First-principles data

tetragonal MnPt4PdAs in P4/mmm, neutral native Pd interstitial (Pd(i)), 28 atoms per supercell, pure elements as reference
functional: LDA
remark: doubtful: it includes the strain energy of another functional's geometry
formation energy: 0.78 eV

rhombohedral Al4PAsSb2 in R3m, neutral Al vacancy (VAl) (next to 1 P and 3 Sb), 32 atoms per supercell, pure elements as reference
functional: r²SCAN
remark: doubtful
formation energy: 2.67 eV

La5Pb3Se in P63/mcm, neutral Pb vacancy, 36-atom cell, from the pure elements
functional: r2SCAN+SOC
remark: doubtful: it includes the strain energy of another functional's geometry
formation energy: 3.35 eV

cubic Cu4InSb in F-43m, neutral Cu-on-In antisite defect (CuIn), 24 atoms per supercell, pure elements as reference
functional: LDA
remark: doubtful: it includes the strain energy of another functional's geometry
formation energy: 0.47 eV

YSc3Al2N6 in P-3m1, neutral Y vacancy, 48-atom cell, from the pure elements
functional: BLYP
remark: doubtful: it includes the strain energy of another functional's geometry
formation energy: 6.06 eV

MgCdSSe in Cm, neutral Mg vacancy (next to 3 S and 1 Se), 36-atom cell, from the pure elements
functional: GGA-PBEsol
remark: doubtful
formation energy: 5.63 eV

monoclinic Au4Ag7Sb in C2/m, neutral Ag vacancy (VAg) (site 1 of 4), 36 atoms per supercell, pure elements as reference
functional: HSE06
remark: doubtful: it includes the strain energy of another functional's geometry
formation energy: 0.82 eV

monoclinic MgBeSe2 in Cm, neutral Se vacancy (VSe) (next to 2 Be), 48 atoms per supercell, pure elements as reference
functional: GGA-PBEsol
formation energy: 3.88 eV

tetragonal CaIrGa3 in I4mm, neutral Ga vacancy (VGa) (8-fold site), 25 atoms per supercell, pure elements as reference
functional: optB88-vdW
remark: doubtful: it includes the strain energy of another functional's geometry
formation energy: 0.91 eV

monoclinic Sr3Pt7Au2 in C2/m, neutral Pt vacancy (VPt) (6-fold site), 36 atoms per supercell, pure elements as reference
functional: PET-OMAD-S (machine-learned potential)
formation energy: 2.02 eV

In2Ga5P4As3 in Cm, neutral Ga vacancy (site 4 of 5), 28-atom cell, from the pure elements
functional: vdW-DF3-opt1
remark: doubtful: it includes the strain energy of another functional's geometry
formation energy: 3.67 eV

monoclinic CuZrI6 in C2, neutral I vacancy (VI) (next to 1 Zr), 32 atoms per supercell, pure elements as reference
functional: r2SCAN+D3(BJ)
formation energy: 0.91 eV

La2Au4AgGe3 in P-4m2, neutral Ge vacancy (5-fold site), 30-atom cell, from the pure elements
functional: HSE06
remark: doubtful: it includes the strain energy of another functional's geometry
formation energy: 0.63 eV

Co2ZnSn4 in R-3m, neutral Zn-on-Co antisite, 28-atom cell, from the pure elements
functional: HSE06
remark: doubtful: it includes the strain energy of another functional's geometry
formation energy: -0.04 eV

orthorhombic Nb5Si2P in Fmmm, neutral P-on-Si antisite defect (PSi), 32 atoms per supercell, pure elements as reference
functional: AM05
remark: doubtful: it includes the strain energy of another functional's geometry
formation energy: -0.40 eV

tetragonal Hf2AgZn2 in P4/mbm, neutral Hf vacancy (VHf), 30 atoms per supercell, pure elements as reference
functional: HSE06
remark: doubtful: it includes the strain energy of another functional's geometry
formation energy: 2.84 eV

monoclinic LaScGe2O7 in C2, neutral O vacancy (VO) (site 2 of 4), 33 atoms per supercell, pure elements as reference
functional: GGA-PBEsol
formation energy: 3.65 eV

monoclinic Ta2W2SSe7 in Pm, neutral Cu in an interstitial position (Cu(i)), 24 atoms per supercell, pure elements as reference
functional: vdW-DF-cx
remark: doubtful: it includes the strain energy of another functional's geometry
formation energy: 0.29 eV

hexagonal GdRu3B2 in P6/mmm, neutral B vacancy (VB), 36 atoms per supercell, pure elements as reference
functional: SevenNet-0 (machine-learned potential)
formation energy: 1.91 eV

GaAl2B3N6 in Pm, neutral B-on-Al antisite (site 1 of 2), 24-atom cell, from the pure elements
functional: HSE06
formation energy: 0.98 eV

Ca2Mg6Y in P6/mmm, neutral Mg vacancy, 27-atom cell, from the pure elements
functional: LDA
remark: doubtful: it includes the strain energy of another functional's geometry
formation energy: 1.26 eV

Mn2CrGeS6 in R3, neutral Li interstitial, 30-atom cell, from the pure elements
functional: GGA-PBEsol
formation energy: -1.21 eV

monoclinic Ti4Nb3N7 in C2/m, neutral N vacancy (VN) (site 4 of 4), 42 atoms per supercell, pure elements as reference
functional: MACE-MPA-0 (machine-learned potential)
formation energy: 1.79 eV

tetragonal MgAg6Al in P4/mmm, neutral Al vacancy (VAl), 32 atoms per supercell, pure elements as reference
functional: PET-OMat-S (machine-learned potential)
formation energy: 0.97 eV

tetragonal TaNb5Ir2 in P-4m2, neutral Nb vacancy (VNb) (site 1 of 2), 32 atoms per supercell, pure elements as reference
functional: SOGGA
remark: doubtful: it includes the strain energy of another functional's geometry
formation energy: 3.75 eV

monoclinic GeNO2 in Pm, neutral N vacancy (VN) (site 1 of 2), 32 atoms per supercell, pure elements as reference
functional: LDA
remark: doubtful: it includes the strain energy of another functional's geometry
formation energy: 5.70 eV

orthorhombic In3Ga3S8 in Imm2, neutral S vacancy (VS) (site 2 of 4), 28 atoms per supercell, pure elements as reference
functional: r2SCAN+SOC
remark: doubtful: it includes the strain energy of another functional's geometry
formation energy: 1.48 eV

hexagonal Ca2La3Sn3 in P63/mcm, neutral Sn vacancy (VSn), 32 atoms per supercell, pure elements as reference
functional: PET-OMAD-S (machine-learned potential)
formation energy: 2.65 eV

tetragonal AgCuZn2 in I-4m2, neutral Ag-on-Zn antisite defect (AgZn) (site 1 of 2), 36 atoms per supercell, pure elements as reference
functional: PET-OMat-S (machine-learned potential)
formation energy: 0.21 eV

Sc5AuAl4 in P4/mmm, neutral Sc vacancy (site 2 of 3), 40-atom cell, from the pure elements
functional: GGA-PBEsol
formation energy: 1.27 eV

triclinic HfZrTiPd4As4 in P1, neutral As vacancy (VAs) (next to 4 Pd, 2 Ti and 2 Zr), 33 atoms per supercell, pure elements as reference
functional: GGA-PBEsol
formation energy: 3.12 eV

Na3NbS2Se2 in Fmm2, neutral Nb vacancy, 32-atom cell, from the pure elements
functional: GGA-PBEsol
formation energy: 4.06 eV